DFT results

Task: estimate the B3LYP-D4/C-PCM result for intermediate IM2 in the Ge-O bond-breaking reaction of HF2⁻(aq) with the GeO2 model cluster Ge(OGeH3)2(OH)-OGeH3 (3 further explicit waters, etchant at 1 mol/L, associative path; at this point: adduct).
Answer: Ge–O distance to the leaving group 1.986 Å, Ge–F bond distance (new bond) 1.863 Å and angle between the newly formed bond and the leaving-group bond 177 deg

Q: What does B3LYP-D4/C-PCM give for the fourth transition state (TS4) of water attack on the Ge-O bond of the GeO2 model cluster Ge(OH)3-OGe(OH)3 in aqueous solution (4 further explicit waters, in pure water, associative path; at this point: Ge-O breaks)?
A: The Ge–O distance to the leaving group is 2.589 Å and the imag. freq. (abs. value) is 40 cm⁻¹.